| compound | space group | case | method | remark | result |
|---|---|---|---|---|---|
| trigonal Hg₃Zn₃Se₄Te₂ | P3m1, #156 | - | PBEsol | - | lattice constant a 4.256 Å; lattice constant c 20.97 Å; density 6.913 g/cm³; mean distance to the nearest neighbour 2.554 Å |
| tetragonal Pb₂SnZnTe₄ | P4/mmm, #123 | P = 2 GPa | r²SCAN | - | lattice constant a 4.438 Å; lattice constant c 12.39 Å; density 7.547 g/cm³; mean distance to the nearest neighbour 2.998 Å; shortest distance from Pb to its first shell of neighbours 3.031 Å; longest distance from Pb to its first shell of neighbours 3.163 Å |
| tetragonal CdSn₄Se₅ | I4/m, #87 | P = 1.5 GPa | r²SCAN | - | lattice constant a 9.340 Å; lattice constant c 5.938 Å; density 6.297 g/cm³; mean distance to the nearest neighbour 2.873 Å; shortest distance from Cd to its first shell of neighbours 2.839 Å; longest distance from Cd to its first shell of neighbours 2.969 Å |
| tetragonal La₂RhNiB₂N₂ | P-4m2, #115 | - | r²SCAN | - | lattice constant a 3.774 Å; lattice constant c 7.567 Å; density 7.536 g/cm³; mean distance to the nearest neighbour 1.910 Å |
| tetragonal Au₈In | I4/mmm, #139 | - | r²SCAN | - | lattice constant a 8.769 Å; lattice constant c 4.198 Å; density 17.39 g/cm³; mean distance to the nearest neighbour 2.922 Å; shortest distance from In to its first shell of neighbours 2.924 Å; longest distance from In to its first shell of neighbours 2.946 Å |
| Co3CuAl3 | R3m | -1.5% uniaxial strain along [0001] | PBEsol | doubtful | lattice constant a 2.664 Å; lattice constant c 41.66 Å; density 6.253 g/cm³; mean distance to the nearest neighbour 2.437 Å; shortest distance from Co to its first shell of neighbours 2.380 Å; longest distance from Co to its first shell of neighbours 2.664 Å |
| orthorhombic Y₂Pt | Pnma, #62 | biaxial ε∥ = +1%, (100) plane | r²SCAN | - | lattice constant a 7.082 Å; lattice constant b 4.838 Å; lattice constant c 8.909 Å; density 8.114 g/cm³; mean distance to the nearest neighbour 2.830 Å; shortest distance from Y to its first shell of neighbours 2.819 Å |
| orthorhombic Nb₃CN₂ | Immm, #71 | - | r²SCAN | - | lattice constant a 3.127 Å; lattice constant b 4.409 Å; lattice constant c 9.559 Å; density 8.033 g/cm³; mean distance to the nearest neighbour 2.173 Å; shortest distance from N to its first shell of neighbours 2.214 Å |
| orthorhombic MnFe₅CoNi | Immm, #71 | biaxial ε∥ = +3%, (001) plane | PBEsol | - | lattice constant a 5.716 Å; lattice constant b 5.791 Å; lattice constant c 5.429 Å; density 8.350 g/cm³; mean distance to the nearest neighbour 2.445 Å; shortest distance from Fe to its first shell of neighbours 2.445 Å |
| Fe6CoPt2Ni | P4mm | - | r²SCAN | - | lattice constant a 2.763 Å; lattice constant c 16.36 Å; density 11.20 g/cm³; mean distance to the nearest neighbour 2.524 Å; shortest distance from Ni to its first shell of neighbours 2.451 Å |
| tetragonal Ba₂RuPbS₆ | P4/mmm, #123 | - | r²SCAN | - | lattice constant a 5.013 Å; lattice constant c 10.05 Å; density 5.096 g/cm³; mean distance to the nearest neighbour 2.632 Å; shortest distance from Ru to its first shell of neighbours 2.297 Å; longest distance from Ru to its first shell of neighbours 2.507 Å |
| hexagonal WSSe | P-6m2, #187 | biaxial ε∥ = -1%, (0001) plane | r²SCAN+D3(BJ) | - | lattice constant a 3.199 Å; lattice constant c 12.79 Å; density 8.638 g/cm³; mean distance to the nearest neighbour 2.462 Å; shortest distance from W to its first shell of neighbours 2.412 Å; longest distance from W to its first shell of neighbours 2.512 Å |